Calculated properties

Cs5I3Br2 in C2/m | r2SCAN+rVV10 | hole eff. mass (b direction) 2.8 m_0 | mh at 7° to [100] 3.4 m_0 | hole effective mass at 7° from the normal to the ab plane 17 m_0
CsMn2Br6 in C2/m | r2SCAN+U+rVV10 | hole effective mass at 24° from the a* axis 2.7 m_0 | hole eff. mass (b direction) 9.7 m_0 | effective mass of holes at an angle of 16° to [10−1] 17 m_0
C14H16N2OPd in P-1 | r2SCAN+rVV10 | effective mass of holes at an angle of 16° to [10−1] 42 m_0
TaSbO4 in P-1 | DFT-r2SCAN | effective mass of holes at an angle of 8° to [101] 0.93 m_0 | effective mass of holes at 7° to the ac-plane normal 3.2 m_0 | effective mass of holes at an angle of 22° to [10−1] 5.6 m_0